DFT results

We ran scalar-relativistic r2SCAN on the Ga + Nb system (two neutral atoms in free space) (lowest electronic state found, positive if the Nb end is positive) and found that its dipole moment at R = 0.3 Å is -0.29 D, its dipole moment at R = 0.35 Å is 0.27 D, its dipole moment at R = 0.4 Å is 4.22 D, its dipole moment at R = 0.45 Å is 4.00 D, its dipole moment at R = 0.5 Å is 3.27 D and its dipole moment at R = 0.6 Å is 3.24 D.
We ran rev-vdW-DF2 on an ordered monolayer of the thiol C12H23F3S (R-SH → RS* + ½ H2, R = 12,12,12-trifluorododecyl) on bare Co(0001) substrate (3.81 molecules per nm², 1 per cell) and found that its number of gauche torsions along the tails, Ng is 0 per cell, its number of adsorbate–surface bonds averaged over the molecules is 3 per molecule and its average adsorbate–substrate bond length d(S–Co) is 2.23 Å.
We ran PBEsol ΔSCF on r2SCAN+rVV10 geometries on a surface O atom (bonded to Si, and to Si of the adsorbate; 0.3 Å below the adsorbate-free surface's top heavy atom) beside the adsorbed product of the step O-H* + SiMe3Cl → O-SiMe3* + HCl on α-cristobalite SiO₂(101) surface with 4.9 single silanol groups per nm² (coverage 0.61 per nm²) (remark: its lab check passed, but had no case like this; the product may have lower forms) and found that its O 1s binding energy (referenced to the vacuum level of the adsorbate-free surface, calibrated to one measured line) is 537.40 eV and its O 1s chemical shift referenced to the substrate's own O 1s line is -0.54 eV.
When an O atom (bonded to 1 In, 1 Ga and 2 Zn; 2.74 Å from the defect) at an O vacancy holding one H (charge +1; as H on metal; the missing O was bonded to 2 Ga and 2 Zn; nearest metals Zn at 1.7 Å, Ga at 1.7 Å, Ga at 2.3 Å, Zn at 2.6 Å and Zn at 3.6 Å) in a-InGaZnO₄ is calculated with HSE06 on r2SCAN geometries (remark: such values missed their lab check; a learned potential made the glass; the sign means little, as η is near 1), the oxygen-17 quadrupolar coupling C_Q is -2.48 MHz.
We ran LC-ωPBE-D3(BJ)/SMD//B3LYP-D4 on the aqueous cleavage of the Al-O bond of Al(OH)2(H2O)-OSi(OH)3 (a cluster model of a silicate of Al) by HBr (3 further explicit waters, etchant at 1 mol/L, its parts already together, a path on which the metal first binds the new group) (remark: this method missed its lab check; the metal has fewer neighbors than in many solids, so may react far more easily than its film; the metal may hold too few waters; ωB97M-V's barriers on metals are below measured ones; forms with a further bridge, which can be much lower, were left out) and found that its overall free-energy barrier ΔG‡ (25 °C, largest climb from the reactants or any earlier minimum) is 58.8 kJ/mol and its log10 of the Eyring rate constant per bond (s⁻¹) at 25 °C and 1 M preassociated etchant is 2.5.
When Ge replacing N (Ge_N) in β-Si₃N₄ (space group P6₃/m) (on the N site with 3 Si neighbours at a mean 1.73 Å, net spin 0 μB at charge +1 and 1 μB at charge 0) is calculated with HISS (remark: one charge is never the lowest (negative U); other motions may carry the capture; such barriers missed their lab check, and real ones can be far lower), the nonradiative hole capture barrier in the Marcus approximation, charge state 0 before capture is 1.34 eV.
We ran RPBE//rev-vdW-DF2 on the step in which adsorbed TiCl₄ and adsorbed AlI₂ react to give adsorbed AlClI₂ and adsorbed TiCl₃ on Al-terminated Al₃Ti(110) (remark: this method puts whole depositions too far uphill) and found that its ΔE of reaction with adsorbates at infinite separation is 0.22 eV.
When the reaction Rh(acac)(CO)* → Rh(acac)* + CO* on Rh(211) (acac: acetylacetonate) is calculated with harmonic transition-state theory on rev-vdW-DF2 (remark: this method missed its lab check on barriers), the log10 of the forward rate constant in s⁻¹ at 200 °C is 8.7, the log10 of the forward rate constant in s⁻¹ at 300 °C is 9.3, the log10 of the forward rate constant in s⁻¹ at 400 °C is 9.7 and the log10 of the reverse rate constant in s⁻¹ at 300 °C, per site at unit coverages is 8.3.
We ran scalar-relativistic r2SCAN on the Li + Cl system (two neutral atoms in free space) (lowest electronic state found, spin-unrestricted) and found that its N↑ − N↓ at 1.4 Å separation is 0.00 and its N↑ − N↓ at 1.5 Å separation is 0.00.
We ran r2SCAN meta-GGA on the Σ55 (756)[11-2] symmetric tilt grain boundary in fcc Cu (remark: not checked against measurements) and found that its work of separation per unit area is 2.69 J/m^2.
When adsorbed N₂O on a bare β-Ga₂O₃ (010) surface (coverage 0.73 per nm², intact) is calculated with HSE06-D3//r2SCAN+rVV10 (remark: the surface is metastable, as it has a lower form), the electronic adsorption energy ΔE_ads, exothermic negative is -0.60 eV.
When Pca2₁ Hf₀.₅Zr₀.₅O₂ with 18.8% Cr on cation sites, compensated by vacancies on 4.69% of O sites (stress-free, one quasi-random Hf13Zr13Cr6O61 cell, single domain, axis 1 the long one and 3 along the polarization as counted from fluorite) is calculated with HSE06 hybrid DFT (remark: not checked against measurements), the C44 is 79 GPa, the C55 is 42 GPa and the C66 is 80 GPa.
We ran r2SCAN meta-GGA on a Ga atom (neighbours O at 1.81, 1.83, 1.88 and 1.91 Å; nearest metal Zn at 2.85 Å; 4.44 Å from the defect) at an O vacancy (charge +1; the missing O was bonded to 1 Ga and 3 Zn; nearest metals Zn at 1.4 Å, Ga at 1.6 Å, Ga at 3.2 Å, Zn at 3.2 Å and Ga at 3.6 Å) in amorphous 1:3:2 indium-gallium-zinc oxide (remark: not checked against measurements; a learned potential made the glass; this method's Ga and In couplings were 30 to 70% too small in two measured radicals; the isotropic part lacks core polarization; this form is never the stable one in HSE06) and found that its Fermi contact term of the ⁶⁹Ga nucleus is 26.6 MHz, its smallest-magnitude principal component of the ⁶⁹Ga HFC tensor is 24.8 MHz, its ⁶⁹Ga hyperfine tensor eigenvalue of second-largest magnitude is 25.4 MHz and its largest-magnitude principal component of the gallium-69 hyperfine interaction is 29.4 MHz.
We ran r2SCAN meta-GGA on the N-Sn pair (N_Si–Sn_Si) in diamond cubic Si (charge +1, C3v symmetry, local vibrational mode: the only one, 2-fold degenerate) (remark: may depend on the cell's size and k-points) and found that its harmonic wavenumber ν̃ is 525 1/cm.
When O at the coincidence interface of Ru(0001) with N-terminated WC-type TaN(0001) (one solute atom per 1.01 nm², matched at 16:13 surface cells, rotated by 13.9°, TaN strained by 2.2% and 2.2%) is calculated with r2SCAN meta-GGA (remark: this method missed its lab check; an idealized interface, with no sites tried inside the TaN; the fracture surfaces are metastable), the Rice-Wang ΔW_sep per solute, solute retained on the cleaved TaN surface (< 0 embrittling) is -2.74 eV and the W_sep(segregated) − W_sep(clean) per unit area, solute on the TaN fracture surface is -0.43 J/m^2.
We ran transition-state theory on r2SCAN+rVV10 on the reaction O-H* + SiHCl3 → O-SiHCl2* + HCl on a-Al₂O₃ slab with 7.2 surface OH per nm² (1.11 nm² cell, gas at 10 Pa) (remark: not checked against measurements; one patch of a glass that a learned potential made; other bonds change too; the slab has a lower form) and found that its −kB d ln k_des/d(1/T) of the gaseous product at 250 °C is 0.36 eV, its lg(A/s⁻¹), desorption of the gaseous product, T = 250 °C is 14.7 and its log10 k_des (k_des in s⁻¹) for the gaseous product at 250 °C is 11.2.